DFT results

monoclinic ordered Hg0.75Cd0.25S0.5Te0.5 [Cm] | HSE06 | calculated band gap 0.00 eV
CuCoS2 [R-3m] | TM | calculated band gap 0.39 eV
rhombohedral ordered Mg0.5Zn0.5Se0.5Te0.5 [R3m] | HSE06 | calculated band gap 2.46 eV
cubic Co1 Cu1 In1 Sc1 (110) surface [F-43m], 4.4 Å thick film | HSE06 | calculated band gap 0.00 eV
In [P63/m], (10-10) surface, 10.1 Å film | HSE06 | calculated band gap 0.00 eV; vs lab value: bulk In (I4/mmm): band gap 0 eV (a metal, no gap)
orthorhombic Cd1 Hg2 Se2 Te1 [Cmc21] | HSE06 | calculated band gap 0.46 eV
MnFe4PtNi2 [Cm], (010) surface, 6.8 Å film | r2SCAN | calculated band gap 0.00 eV
tetragonal Ni1 Pd1 Ru2 Sn4 Ta4 [I-4] | PBEsol | calculated band gap 0.46 eV
Ba5Sr4Mg [P4/mmm], (110) surface, 12.3 Å film | LDA | calculated band gap 0.00 eV
RbNbAsO5Cl [P4/nmm] | PBEsol | calculated band gap 3.32 eV
Ca3Al2O6 [I4/mmm], (101) surface, 3.6 Å film | HISS | calculated band gap 5.34 eV
NiAs-type BaO [P63/mmc], (11-20) surface, 7.5 Å film | HSE06 | calculated band gap 1.89 eV; vs lab value: bulk BaO (rocksalt, Fm-3m): band gap 4.0 eV